baddeleyite-type HfO2, interstitial N atom, charge +3, C1 symmetry, local vibrational mode: the 3rd highest of 3 | r2SCAN | share of the mode's kinetic energy (on an O 1.26 Å from the defect's N): 0.45 | share of the mode's kinetic energy (on an O 1.28 Å from the defect's N): 0.42 | share of the mode's kinetic energy (on the defect's N): 0.10
α-quartz SiO2 (P3221), pair made of an Al atom occupying a Si lattice site and an interstitial Li atom, charge 0, C2 symmetry, local vibrational mode: the only one, mostly of atoms other than the defect's Al, in a phonon gap | r2SCAN | share of the mode's kinetic energy (on an O 1.77 Å from the defect's Al, the higher in share of 2 such): 0.32 | share of the mode's kinetic energy (on an O 1.77 Å from the defect's Al, the lower in share of 2 such): 0.32 | share of the mode's kinetic energy (on a nearby Si, the higher in share of 2 such): 0.14 | share of the mode's kinetic energy (on a nearby Si, the lower in share of 2 such): 0.14
GaN, pair made of a Be atom occupying a Ga lattice site and an interstitial H atom, charge 0, C3v symmetry, local vibrational mode: the highest of 5, mainly a stretch of N-H | r2SCAN | share of the mode's kinetic energy (on the defect's H): 0.94 | share of the mode's kinetic energy (on an N 1.01 Å from the defect's H): 0.06 | angle of the motion from the c axis (for the defect's H): 0 degrees
GaP, antisite P on the Ga sublattice, charge +2, Td symmetry, local vibrational mode: the only one found about its light atoms, 3-fold degenerate | r2SCAN (remark: further local modes may be missing; may lie within the host's longitudinal optical band) | share of the mode's kinetic energy (on the defect's P): 0.49 | share of the mode's kinetic energy (on a P 2.25 Å from the defect's P, the highest in share of 4 such): 0.09 | share of the mode's kinetic energy (on a P 2.25 Å from the defect's P, the 2nd highest in share of 4 such): 0.09 | share of the mode's kinetic energy (on a P 2.25 Å from the defect's P, the 3rd highest in share of 4 such): 0.09 | share of the mode's kinetic energy (on a P 2.25 Å from the defect's P, the 4th highest in share of 4 such): 0.09
diamond-cubic Ge (Fd-3m), S on Ge's site next to interstitial O, at the measured lattice, charge 0, C1 symmetry, local vibrational mode: the 2nd highest of 4 | r2SCAN | share of the mode's kinetic energy (on the defect's O): 0.60 | share of the mode's kinetic energy (on a Ge 1.75 Å from the defect's O): 0.20 | share of the mode's kinetic energy (on a Ge 1.80 Å from the defect's O): 0.18 | angle of the motion from a ⟨111⟩ direction (for the defect's O): 11 degrees
monoclinic ZrO2 (P21/c), C on O's site next to interstitial H, charge +3, at a 3-fold site of O, C1 symmetry, local vibrational mode: the 4th highest of 5, mainly a stretch of O-C | r2SCAN | share of the mode's kinetic energy (on the defect's C): 0.60 | share of the mode's kinetic energy (on an O 1.44 Å from the defect's C): 0.34 | share of the mode's kinetic energy (on an O 1.46 Å from the defect's C): 0.02
beta-Si3N4, pair made of a Mg atom occupying a Si lattice site and antisite Si on the N sublattice, charge +1, Cs symmetry, local vibrational mode: the only one, mostly of atoms other than the defect's Si, in a phonon gap | r2SCAN | share of the mode's kinetic energy (on an N 1.88 Å from the defect's Si): 0.27 | share of the mode's kinetic energy (on an N 2.02 Å from the defect's Si, the higher in share of 2 such): 0.15 | share of the mode's kinetic energy (on an N 2.02 Å from the defect's Si, the lower in share of 2 such): 0.14
α-Al2O3 (R-3c), pair made of a C atom occupying an O lattice site and an interstitial H atom, charge +3, C1 symmetry, local vibrational mode: the 3rd highest of 4, a bend or wag of H across its bond to C | r2SCAN | share of the mode's kinetic energy (on the defect's H): 0.91 | share of the mode's kinetic energy (on an O 1.47 Å from the defect's C): 0.05 | share of the mode's kinetic energy (on an O 1.51 Å from the defect's C): 0.03 | angle of the motion from the c axis (for the defect's H): 89 degrees
MgO, pair made of a B atom occupying a Mg lattice site and a B atom occupying a Mg lattice site, charge 0, C2 symmetry, local vibrational mode: the highest of 6, shared by the defect's B and B | r2SCAN (remark: the structure may be metastable in r2SCAN) | share of the mode's kinetic energy (on one of the defect's two B): 0.48 | share of the mode's kinetic energy (on the other of the defect's two B): 0.48 | angle of the motion from a ⟨111⟩ direction (for one of the defect's two B): 6 degrees
4H-SiC, pair made of a Ti atom occupying a Si lattice site and a native C interstitial, 4H polytype, charge -2, Cs symmetry, local vibrational mode: the highest of 2, mainly a stretch of C-C | r2SCAN | share of the mode's kinetic energy (on a C 1.46 Å from the defect's C): 0.48 | share of the mode's kinetic energy (on the defect's C): 0.46 | share of the mode's kinetic energy (on a nearby Si): 0.02 | angle of the motion from the c axis (for the defect's C): 78 degrees
zinc-blende Si0.5Ge0.5, pair made of an interstitial F atom and an interstitial H atom, an ordered alloy, charge 0, C3v symmetry, local vibrational mode: the 3rd highest of 5, a bend or wag of H across its bonds to Ge and Si, 2-fold degenerate | r2SCAN | share of the mode's kinetic energy (on the defect's H): 0.79 | share of the mode's kinetic energy (on a nearby Si, the highest in share of 3 such): 0.06 | share of the mode's kinetic energy (on a nearby Si, the 2nd highest in share of 3 such): 0.06 | share of the mode's kinetic energy (on a nearby Si, the 3rd highest in share of 3 such): 0.05
InP, pair made of antisite P on the In sublattice and a Si atom occupying an In lattice site, charge +1, Cs symmetry, local vibrational mode: the 7th highest of 10 found about its light atoms, in a phonon gap | r2SCAN (remark: the defect has a further local mode, which wasn't calculated; further local modes may be missing) | share of the mode's kinetic energy (on a P 2.33 Å from the defect's Si): 0.03 | share of the mode's kinetic energy (on a P 2.29 Å from the defect's P, the lower in share of 2 such): 0.02 | share of the mode's kinetic energy (on a nearby In): 0.02 | angle of the motion from a ⟨110⟩ direction (for the defect's P): 14 degrees
Si, pair made of an interstitial C atom and an interstitial H atom, charge 0, C1 symmetry, local vibrational mode: the 6th highest of 7 | r2SCAN | share of the mode's kinetic energy (on a nearby Si, the 3rd highest in share of 3 such): 0.03
HfSiO4 (I41/amd), B on Si's site next to interstitial H, charge 0, C1 symmetry, local vibrational mode: the highest of 4, mainly a stretch of O-H | r2SCAN | share of the mode's kinetic energy (on the defect's H): 0.94 | share of the mode's kinetic energy (on an O 0.97 Å from the defect's H): 0.06 | angle of the motion from the c axis (for the defect's H): 62 degrees
GaAs, pair made of a Si atom occupying an As lattice site and an interstitial H atom, charge 0, nearly C3v symmetry, local vibrational mode: the 6th highest of 6, shared by the defect's H and Si | r2SCAN | share of the mode's kinetic energy (on a Ga 2.37 Å from the defect's Si, the 3rd highest in share of 3 such): 0.03 | share of the mode's kinetic energy (on a nearby As, the 2nd highest in share of 3 such): 0.03 | share of the mode's kinetic energy (on a nearby As, the 3rd highest in share of 3 such): 0.02 | angle of the motion from a ⟨111⟩ direction (for the defect's H): 23 degrees
HfZrO4 (Pc), vacancy of Zr next to interstitial H, polar orthorhombic phase, Hf and Zr in alternate (001) planes, charge -3, C1 symmetry, local vibrational mode: the 2nd highest of 2, a bend or wag of H across its bond to O | r2SCAN | share of the mode's kinetic energy (on the defect's H): 0.82 | share of the mode's kinetic energy (on an O 0.97 Å from the defect's H): 0.12
bixbyite In2O3 (Ia-3), pair made of a C atom occupying an O lattice site and a N atom occupying an O lattice site, charge +3, C1 symmetry, local vibrational mode: the 7th highest of 7, in a phonon gap | r2SCAN | share of the mode's kinetic energy (on the defect's N): 0.22 | share of the mode's kinetic energy (on an O 1.32 Å from the defect's C): 0.20 | share of the mode's kinetic energy (on an O 1.35 Å from the defect's C): 0.15 | share of the mode's kinetic energy (on the defect's C): 0.05 | share of the mode's kinetic energy (on an In 2.22 Å from the defect's N): 0.02 | angle of the motion from a ⟨110⟩ direction (for the defect's N): 18 degrees
wurtzite ZnO (P63mc), N on O's site, charge -1, C3v symmetry, local vibrational mode: the 3rd highest of 3, mostly of atoms other than the defect's N, in a phonon gap | r2SCAN | share of the mode's kinetic energy (on a Zn 1.91 Å from the defect's N, the highest in share of 3 such): 0.19 | share of the mode's kinetic energy (on a Zn 1.91 Å from the defect's N, the 2nd highest in share of 3 such): 0.18 | share of the mode's kinetic energy (on a Zn 1.91 Å from the defect's N, the 3rd highest in share of 3 such): 0.18 | share of the mode's kinetic energy (on a Zn 1.92 Å from the defect's N): 0.17
Si2N2O (Cmc21), pair made of a B atom occupying a Si lattice site and a missing N atom, charge 0, C1 symmetry, local vibrational mode: the highest of 2, mainly a stretch of O-B | r2SCAN (remark: may lie within the host's longitudinal optical band) | share of the mode's kinetic energy (on the defect's B): 0.49 | share of the mode's kinetic energy (on an O 1.38 Å from the defect's B): 0.24 | share of the mode's kinetic energy (on an N 1.47 Å from the defect's B): 0.03
InGaZnO4 (P2/m), Al on Ga's site next to interstitial O, Ga and Zn ordered in rows, charge +1, C1 but nearly Cs symmetry, local vibrational mode: the 2nd highest of 3 | r2SCAN (remark: may lie within the host's longitudinal optical band) | share of the mode's kinetic energy (on an O 1.80 Å from the defect's Al): 0.33 | share of the mode's kinetic energy (on the defect's Al): 0.25 | share of the mode's kinetic energy (on an O 1.81 Å from the defect's Al): 0.19
β-Ga2O3 (C2/m), pair made of a Li atom occupying a Ga lattice site and an interstitial H atom, charge +1, at a 4-fold site of Ga, Cs symmetry, local vibrational mode: the highest of 2 found about its light atoms, mainly a stretch of O-H | r2SCAN (remark: further local modes may be missing) | share of the mode's kinetic energy (on the defect's H): 0.94 | share of the mode's kinetic energy (on an O 0.97 Å from the defect's H): 0.06
ZnTe, pair made of a N atom occupying a Te lattice site and an interstitial H atom, charge 0, C3v symmetry, local vibrational mode: the 3rd highest of 5, 2-fold degenerate | r2SCAN | share of the mode's kinetic energy (on the defect's N): 0.83 | share of the mode's kinetic energy (on the defect's H): 0.07 | share of the mode's kinetic energy (on a Zn 2.00 Å from the defect's N, the highest in share of 3 such): 0.03 | share of the mode's kinetic energy (on a Zn 2.00 Å from the defect's N, the 2nd highest in share of 3 such): 0.03 | share of the mode's kinetic energy (on a Zn 2.00 Å from the defect's N, the 3rd highest in share of 3 such): 0.03
tungstenite (WS2) (P63/mmc), interstitial H atom, 2H polytype, at the measured lattice, charge +1, D3h symmetry, local vibrational mode: the 3rd highest of 3, mostly of atoms other than the defect's H, in a phonon gap | r2SCAN | share of the mode's kinetic energy (on a W 1.85 Å from the defect's H, the highest in share of 3 such): 0.23 | share of the mode's kinetic energy (on a W 1.85 Å from the defect's H, the 2nd highest in share of 3 such): 0.23 | share of the mode's kinetic energy (on a W 1.85 Å from the defect's H, the 3rd highest in share of 3 such): 0.22
rhombohedral LaAlO3 (R-3c), Mg on Al's site next to N on O's site, charge +3, C1 symmetry, local vibrational mode: the 2nd highest of 2 found about its light atoms, mainly a stretch of O-N | r2SCAN (remark: the defect has a further local mode, which wasn't calculated) | share of the mode's kinetic energy (on the defect's N): 0.57 | share of the mode's kinetic energy (on an O 1.37 Å from the defect's N): 0.30 | share of the mode's kinetic energy (on an O 1.34 Å from the defect's N): 0.08 | angle of the motion from the c axis (for the defect's N): 82 degrees